Crystal & Space group & System & Method & Remark & Result \\
\hline
TlKC$_{2}$O$_{6}$ & R-3, No. 148 & - & DFT-PBEsol & - & median photon energy of the optical transitions 7.252 eV \\
C22H10Cl4N2 & P-1 & at 2 GPa & optB86b-vdW & - & computed band gap E$_{g}$ 1.31 eV \\
Ga$_{3}$Co$_{2}$Zr$_{3}$ & P-62m, No. 189 & - & CHGNet 0.3.0 (machine-learned potential) & - & atomic volume 17.3 A^3/atom \\
Ni$_{2}$Sc & Fd-3m, No. 227 & under 5 GPa & PET-MAD-S 1.6 (machine-learned potential) & - & lowest q = 0 optical phonon frequency ν$_{opt}$ (minus sign if imaginary) 126.7 1/cm \\
Pb$_{2}$GeCl$_{6}$ & R-3m, No. 166 & - & DFT-HSE06 & - & m$_{e}$* 0.73 m0 \\
Pb$_{3}$O$_{4}$ & Pbam, No. 55 & - & DFT (LDA) & - & orientationally averaged effective hole mass (harmonic average) 0.765 m0 \\
Ca$_{4}$AsS$_{2}$Cl & I4/mmm, No. 139 & - & DFT-r2SCAN & - & formation energy -2.18 eV per atom \\
BaRuCoO6 & P-31m & - & BEEF-vdW & doubtful: it includes the strain energy of another functional's geometry & formation energy -1.38 eV per atom \\
Sc2C3N6 & R-3c & at 10 GPa & DFT-PBEsol & - & m$_{e}$* 1.15 m0 \\
Al$_{5}$NiWTi & P2, No. 3 & - & DFT-PBEsol & - & reflectance (589 nm) 46.86 %; refractive index at a wavelength of 589 nm 3.409; extinction coefficient κ (λ = 589 nm) 2.494; refractive index at a wavelength of 193 nm 1.565; extinction coefficient κ (λ = 193 nm) 2.880 \\
Ni$_{7}$Fe$_{2}$Mn$_{5}$ & P4/mmm, No. 123 & biaxially strained by +1.2% in the (001) plane & DFT-r2SCAN & - & atomic volume 12.4 A^3/atom \\
Ni3C & P6322 & +1.5% biaxial strain in the (10-10) plane & DFT-HSE06 & - & DOS within ~0.2 eV of E$_{F}$ 0.384 states/eV per atom; elastic strain energy 3.852 meV atom⁻¹; average of the two in-plane principal stresses (tension taken as positive) 4.469 GPa \\
ZnGeSb2 & R3m & - & DFT-HSE06 & doubtful: it includes the strain energy of another functional's geometry & formation energy 0.00 eV per atom \\
GaAu$_{2}$Mg$_{2}$ & Immm, No. 71 & biaxially strained by +2% in the (010) plane & mBEEF & - & atomic volume 18.9 A^3/atom \\
InZr$_{6}$Hf & Amm2, No. 38 & - & DFT-r2SCAN & - & atomic volume 22.9 A^3/atom \\
IrZnBr$_{6}$ & R-3, No. 148 & - & DFT-r2SCAN & - & DOS within ~0.4 eV of E$_{F}$ 0.566 states/eV per atom \\